Computed values

Task: estimate the HSE12s result for a neutral Hf-on-Pt antisite (site 2 of 2) in ScHfPt4Si2 [Amm2] (32-atom cell).
Answer: D(E) averaged from about 0.4 eV below to about 0.4 eV above EF 0.271 states/eV per atom

Task: estimate the HSE06 result for a neutral Sn interstitial in Ba2Mg4Sn3Ge [P-4m2] (30-atom cell).
Answer: D(E) averaged from about 0.4 eV below to about 0.4 eV above EF 0.193 states/eV per atom

Task: estimate the MGGAC result for a neutral Zr vacancy (site 2 of 2) in Zr4InC2Se [P-6m2] (32-atom cell).
Answer: D(E) averaged from about 0.4 eV below to about 0.4 eV above EF 0.337 states/eV per atom

Q: What does HSE06 give for Pd6TaMg [P4/mmm, tetragonal]?
A: The D(E) averaged from about 0.4 eV below to about 0.4 eV above EF is 0.278 states/eV per atom.

Q: What does HSE06 give for Cd substituting for In in Zr2InSn [P4/mmm] (1 in 8)?
A: The D(E) averaged from about 0.4 eV below to about 0.4 eV above EF is 0.430 states/eV per atom.

Q: What does BLYP give for Hf4SiP [P4/mcc, tetragonal]?
A: The D(E) averaged from about 0.4 eV below to about 0.4 eV above EF is 0.412 states/eV per atom.

Q: What does PBEsol give for In at the Pd position (In_{Pd}) (site 2 of 2) in D022 Pd3V (1-in-24 replacement)?
A: The D(E) averaged from about 0.4 eV below to about 0.4 eV above EF is 0.853 states/eV per atom, the electron spin polarization in an energy window around EF is 30.36 % and the max. atomic spin moment ms is 0.682 μB.

Task: estimate the HSE06 result for GaIn5N4As2 [Cm, monoclinic].
Answer: D(E) averaged from about 0.4 eV below to about 0.4 eV above EF 0.051 states/eV per atom

Task: estimate the PBEsol result for a neutral Au-on-Sn antisite (AuSn) (next to 4 Au and 8 Pd) in Sn3Au6Pd7 [P4/mmm, tetragonal] (supercell size: 32 atoms).
Answer: D(E) averaged from about 0.4 eV below to about 0.4 eV above EF 0.326 states/eV per atom

Q: What does r2SCAN give for ScCoBN [P4/nmm]?
A: The D(E) averaged from about 0.4 eV below to about 0.4 eV above EF is 0.331 states/eV per atom.

Task: estimate the mBEEF result for ZnCoIrZr [F-43m, cubic] (remark: doubtful: a missing or small moment may come from starting with too little spin, or none).
Answer: D(E) averaged from about 0.4 eV below to about 0.4 eV above EF 0.347 states/eV per atom

Task: estimate the vdW-DF2 result for Ni4Ti4Ge3Si [Pm, monoclinic].
Answer: D(E) averaged from about 0.4 eV below to about 0.4 eV above EF 0.570 states/eV per atom